First-principles data

Calculations on [CoF3(OH)]2- (solvent: water) (tetrahedral, quartet) with ωB97M-V/SMD//B3LYP-D4 with no outer waters yield a lowest Co–F Wiberg bond index of 0.22, a max Wiberg BO for Co–F bonds of 0.23 and a Wiberg bond index (WBI) between Co and the hydroxo ligand of 0.31.